{"compound": "(110)-oriented CaMgLaAg surface", "space_group": "P4mm", "system": "8.0-Å-thick slab", "method": "r2SCAN+SOC", "surface formation energy [J m-2]": 0.77}